DFT results

[LDA] Be₂CuGaTe₄ (I-42m): hole effective mass (harmonic mean over directions) = 0.228 m_e, isotropic shear modulus μ (Hill approximation) = 34.69 GPa, Hill-averaged Young's modulus = 87.91 GPa, stiffness matrix element C11 = 94.59 GPa, stiffness matrix element C12 = 46.90 GPa
[PET-OMat-S (machine-learned potential)] Sr₂MnSO₆ (Fm-3m) (remark: not the ground state; without LO-TO splitting): ω_max(Γ) = 724 cm-1